Simulation summary

hexagonal Be(0001) grown on orthorhombic Si2N2O(010); r2SCAN+rVV10 (remark: this method failed a lab check: work of separation); work of separation W_sep 1.85 J m⁻²
tetragonal Nb5Se4(110) grown on tetragonal Ti5Se4(110); r2SCAN+rVV10; work of separation W_sep 1.78 J m⁻²; shortest nearest-neighbor distance across the interface 2.53 Å; work function of Nb5Se4 minus that of Ti5Se4 0.0544 eV
tetragonal Mo5Si3(110)/orthorhombic BaMgF4(010) interface; r2SCAN+rVV10 with HSE06 band edges (remark: this method failed a lab check: a barrier's change between two metals on one substrate); n-SBH 2.81 eV; p-SBH 6.65 eV
PbO on Mo0.75W0.25Se2; HSE06 with r2SCAN's spin-orbit shift; theoretical Eg(Mo0.75W0.25Se2) 1.78 eV; theoretical Eg(PbO) 3.56 eV
fluorite CaF2(111) deposited on rhombohedral Bi2Te2Se(0001); r2SCAN+rVV10 with HSE06 band edges; valence-band offset (CaF2 minus Bi2Te2Se) -4.65 eV; conduction-band offset (CaF2 minus Bi2Te2Se) 4.55 eV
Cmcm YSi(010) on Pbcn AlTaO4(001); r2SCAN+rVV10 (remark: this method failed a lab check: work of separation); work of separation W_sep 1.54 J m⁻²
Heusler Co2MnGe(100) grown on tetragonal AlGaAs2(001) [zincblende (100)], coincidence cell 3; r2SCAN+rVV10; shortest nearest-neighbor distance across the interface 2.33 Å; interface dipole -0.468 eV
Fm-3m KI(100) on P63mc ZnO(10-10); r2SCAN+rVV10 with HSE06 band edges; valence-band offset (KI minus ZnO) -0.245 eV; conduction-band offset (KI minus ZnO) 1.94 eV
orthorhombic YSi(111) grown on orthorhombic Ag2SO4(011); r2SCAN+rVV10 (remark: this method failed a lab check: work of separation); work of separation W_sep 1.86 J m⁻²
ilmenite-type VCuO3 (R-3); HSE; theoretical band gap 1.45 eV
orthorhombic AuSn4(010) grown on cubic ScN(100); r2SCAN+rVV10; shortest nearest-neighbor distance across the interface 2.23 Å; interface dipole 0.494 eV
monoclinic Pt3Si(11-1) grown on trigonal GaAsO4(0001); r2SCAN+rVV10 (remark: this method failed a lab check: work of separation); work of separation W_sep 1.78 J m⁻²
ZrNBr on PbI2; r2SCAN+rVV10; interlayer binding energy 10.1 meV/Å²; interface spacing 3.62 Å; interface dipole -0.0132 eV
MnLaSi2 (Cmcm), (150) slab; r²SCAN; surface energy per unit area 1.01 J m⁻²
tetragonal NbO2(101) grown on hexagonal CdSe(11-20); r2SCAN+rVV10; work of separation W_sep 0.727 J m⁻²; shortest nearest-neighbor distance across the interface 2.26 Å; interface dipole -0.469 eV
P3121 Se(10-10) on P21/c HfO2(10-1); r2SCAN+rVV10 with HSE06 band edges; valence-band offset (Se minus HfO2) 2.05 eV; conduction-band offset (Se minus HfO2) -2.04 eV